formula  space group  case  functional  remark  result
InGeSe3  P-31m, #162  -  r²SCAN+rVV10  -  G 18 GPa; modulus of elasticity in tension 45 GPa
Ra3Ti2SnO9  P-3m1, #164  -  HSE06  -  net spin moment 0.0 μB per atom
Na2CuTiO4  P-1, #2  -  r²SCAN+U  -  min ω_opt(Γ) 127 cm⁻¹
Rb2PdP2  Cmcm  -  r²SCAN+rVV10  -  theoretical density 4.01 g cm⁻³; energy above the convex hull of competing phases -91 meV per atom; E_coh 3.26 eV per atom
Nb6V3O11  C2, #5  -  r²SCAN+U  -  enthalpy of formation -2.4 eV per atom
Nb2SiTe4  P2_1/c, #14  -  rev-vdW-DF2  -  theoretical density 6.65 g cm⁻³; energy above the convex hull of competing phases -23 meV per atom
Nb2V4O9  P-3c1, #165  gap: HSE06, wavelength: 589, thickness: 30  an independent-particle absorption spectrum (r²SCAN+U, shifted to HSE06's gap)  -  calculated absorption onset relative to the band gap 0.07 eV; index of refraction at 589 nm 3.95; 589 nm birefringence 0.556
HfMo2O5  Cmcm, #63  -  r²SCAN+U  -  cell volume per atom 14 Å^3/atom
RbMn4O8  P21/m  -  r2SCAN  the magnetic order is undecided  net spin moment 0.1 μB per atom
LiSi3As3  Pbam, #55  temperature: 300, mass of: Li, mass: 23.0  Boltzmann equation in r²SCAN+rVV10, with Li's mass set to 23  -  coherence fraction κC/(κP + κC) at 300 K from r2SCAN BTE calculations with one element's mass modified 4.66 %; four-phonon scattering fraction for heat-carrying modes at 300 K from the Boltzmann transport equation with r2SCAN and an altered atomic mass for one element 13.8 %; κ-weighted median phonon MFP at 300 K with mass substitution on one element (Boltzmann transport, r2SCAN meta-GGA) 24.6 nm; lattice thermal conductivity along the a axis at 300 K from the Boltzmann transport equation in r2SCAN with the atomic mass of one element changed 2.13 W/m·K; phonon thermal conductivity along the b axis at T = 300 K from r²SCAN Boltzmann transport calculations with the mass of one atomic species modified 1.02 W/m·K; phonon thermal conductivity in the c direction at 300 K from the BTE with r2SCAN force constants and one element assigned a different mass 8.47 W/m·K
CsCu3SeS2  P4_2/mmc, #131  -  r2SCAN  -  reflectance contrast between polarisations at 555 nm 3 points
Ni2Ge3O8  R-3m  temperature: 300, mass of: Ni, mass: 24.3  Boltzmann equation in r²SCAN+U, with Ni's mass set to 24.3  -  r2SCAN+U BTE mode-averaged phonon linewidth normalized by frequency at 300 K with mass substitution on one element 1.35 %; off-diagonal fraction of the phonon thermal conductivity at 300 K in an r2SCAN+U BTE calculation with the mass of one atomic species changed 2.66 %; τ_4ph⁻¹/τ_tot⁻¹ of heat-carrying modes (300 K, BTE, r²SCAN+U, modified mass for one element) 2.2 %; phonon mean free path at 50% cumulative lattice thermal conductivity at 300 K (BTE, r2SCAN+U, one element's mass changed) 71.7 nm
Ca7ZrTi8N16  P4mm, #99  -  r2SCAN  -  net spin moment 0.0 μB per atom
Te3S(10-10) slab  P3_121, #152  -  r²SCAN+rVV10  -  IP 5.1 eV
AgCu2TaSe4  P-42m  temperature: 300  Boltzmann equation in PET-MAD, on a structure that the potential relaxed and DFT didn't  -  off-diagonal fraction κOD/κL at 300 K (phonon Boltzmann transport, MLFF) 4.71 %; 4ph share of the total scattering rate of heat-carrying phonons at 300 K (phonon BTE with an ML potential) 34.9 %; cutoff MFP giving half of the total lattice thermal conductivity at 300 K by the BTE with a machine-learned force field 42.4 nm; κph(300 K) along a from Boltzmann transport with a machine-learned force field 1.58 W/m·K; b-axis lattice thermal conductivity at 300 K (machine-learned interatomic potential, phonon BTE) 1.58 W/m·K; phonon thermal conductivity along the c axis at 300 K from the BTE with an ML potential 1.19 W/m·K
Ti3V2O9  C2/c, #15  -  r²SCAN+U  -  enthalpy of formation -3.0 eV per atom